Calculated properties

We ran PBEsol on the (0 0 1) surface of Sr3In2P4 (space group No. 58) (4.3 Å film) and found that its EA is 2.85 eV.
We ran HSEsol on a two-dimensional structure of PbFI (space group No. 129) (1 layer) and found that its EA is 4.10 eV.
When the (1 0 0) surface of CdZn2STe2 (space group No. 119) (6.3 Å film) is calculated with HSE06, the EA is 3.67 eV.
We ran r2SCAN+D3(BJ) on a two-dimensional structure of NbSe2Cl2 (space group No. 2) (2 layers) and found that its EA is 4.14 eV.